First-principles data

amorphous SiBCN containing 8 atomic percent hydrogen (modeled as Si₂₈B₂₄N₅₄C₈H₁₀), reaction B-C + CH3OH → B-OCH3 + H-C of one molecule with one B-C bond, at one 1.55 Å bond picked as typical, with the attacked B bonded to 2 N and 1 C, and the leaving C to 2 B and 2 Si at angles of 99°, 111° and 118° to the bond, with the molecule beside it, before it reacts by r²SCAN+rVV10 (remark: the glass is a bond-switching model) => distance from the attacked B to the leaving C 1.55 Å, distance from the attacked B to the molecule's O 3.77 Å, distance from the molecule's O to the transferred H 0.99 Å, distance from the leaving C to the transferred H 6.10 Å